DFT results

Task: estimate the r²SCAN+rVV10 with HSE06 band edges result for P42/nmc Zn3P2(101) on F-43m InP(111)B, fit 3.
Answer: valence offset (film less substrate) 0.319 eV and conduction offset (film less substrate) 0.108 eV

Task: estimate the r²SCAN+rVV10 with HSE06 band edges result for orthorhombic SiSe2(010) on cubic CdS(100).
Answer: valence offset (film less substrate) -0.745 eV and conduction offset (film less substrate) -0.198 eV

Task: estimate the r²SCAN+rVV10 with HSE06 band edges result for cubic Ag2MoO4(110) on cubic Si(110).
Answer: valence offset (film less substrate) -1.01 eV and conduction offset (film less substrate) 1.37 eV

Q: What does r²SCAN+rVV10 with HSE06 band edges give for P42/mmc PtS(110) on I4/mmm Ca4P2O(110), fit 3?
A: The valence offset (film less substrate) is -0.626 eV and the conduction offset (film less substrate) is -1.10 eV.

Q: What does r²SCAN+rVV10 with HSE06 band edges give for P4/nmm LaOCl(001) on Fd-3m Ge(100)?
A: The valence offset (film less substrate) is -2.46 eV and the conduction offset (film less substrate) is 2.47 eV.

Task: estimate the r²SCAN+rVV10 with HSE06 band edges result for sulvanite-type Cu3VSe4(110) on tetragonal CuGaSe2(110).
Answer: valence offset (film less substrate) 0.298 eV and conduction offset (film less substrate) 0.631 eV

Task: estimate the r²SCAN+rVV10 with HSE06 band edges result for Fd-3m ZnRh2O4(100) on P4/nmm SrHBr(001).
Answer: valence offset (film less substrate) 0.506 eV and conduction offset (film less substrate) -1.34 eV

Task: estimate the r²SCAN+rVV10 with HSE06 band edges result for B1 KF(100) on polar orthorhombic ZrO2(100).
Answer: valence offset (film less substrate) -1.91 eV and conduction offset (film less substrate) 0.993 eV